Calculated properties

We ran r2SCAN on r2SCAN+rVV10 geometries on intact adsorbed acetic acid on α-cristobalite SiO2 (101) with a trimethylsiloxy grafting density of 2.4 nm⁻² and a surface OH density of 2.4 nm⁻² (adsorption density 0.61 nm⁻²) (remark: one of several forms of this termination; at best metastable, as a reacted form is lower) and found that its shift of the vacuum level by the adsorbate (relative to the adsorbate-free surface) is -0.19 eV. When intact adsorbed AsH3 on OH-terminated m-HfO2(-111) (terminal OH: 2.3 nm⁻², bridging OH: 2.3 nm⁻²) (adsorption density 0.76 nm⁻²) is calculated with r2SCAN on r2SCAN+rVV10 geometries, the shift of the vacuum level by the adsorbate (relative to the adsorbate-free surface) is -0.27 eV.